Calculated properties

When a neutral vacancy on the calcium sublattice (next to 3 Ca, 1 Mg and 12 Pd) in Pd8MgCa3 [P1, no. 1] (36-atom cell) is calculated with PBEsol, the density of states within about 0.4 eV of the Fermi level is 0.519 states/eV per atom.
We ran HSE06 on an indium-for-zinc substitution in Al2ZnHf [P4/mmm, no. 123] (1 in 8) and found that its density of states within about 0.4 eV of the Fermi level is 0.214 states/eV per atom.
We ran optB88-vdW on a neutral Br vacancy (site 3 of 4) in TcBr3 [Pmmn] (32-atom cell) and found that its density of states within about 0.4 eV of the Fermi level is 0.968 states/eV per atom.
We ran BLYP on a neutral vacancy on the phosphorus sublattice in La8As3P3N [R-3m, no. 166] (30-atom cell) and found that its density of states within about 0.4 eV of the Fermi level is 0.697 states/eV per atom.
When a carbon-for-oxygen substitution in ZrScBa2O6 [Fm-3m, no. 225] (1 in 18) is calculated with PBEsol (remark: doubtful: the cell isn't fully relaxed), the density of states within about 0.4 eV of the Fermi level is 0.083 states/eV per atom.
We ran LDA on AuPt3 [Cmmm, no. 65] and found that its density of states within about 0.4 eV of the Fermi level is 1.191 states/eV per atom.
When Rh5Mg2B2Ge [P4/mbm, no. 127] is calculated with HSE06, the density of states within about 0.4 eV of the Fermi level is 0.146 states/eV per atom.
When a lanthanum-for-strontium substitution in Ag2CaSr2 [P4/mbm, no. 127] (1 in 12) is calculated with r2SCAN, the density of states within about 0.4 eV of the Fermi level is 0.692 states/eV per atom.
When a chlorine-for-selenium substitution (site 1 of 7) in ordered PtSe1.75Te0.25 [P3m1, no. 156] (1 in 21) is calculated with HSE06+D3(BJ), the density of states within about 0.4 eV of the Fermi level is 0.215 states/eV per atom.
We ran PBEsol on a zinc-for-indium substitution (next to 4 Ag and 8 Ti) in In3AgTi4 [Fmmm, no. 69] (1 in 12) and found that its density of states within about 0.4 eV of the Fermi level is 1.029 states/eV per atom.
We ran PBEsol on Sn2InPd8 [Immm, no. 71] and found that its density of states within about 0.4 eV of the Fermi level is 0.343 states/eV per atom.
We ran SG4 on a neutral hydrogen interstitial in Bi2AuZr6 [P31m, no. 157] (27-atom cell) and found that its density of states within about 0.4 eV of the Fermi level is 0.703 states/eV per atom.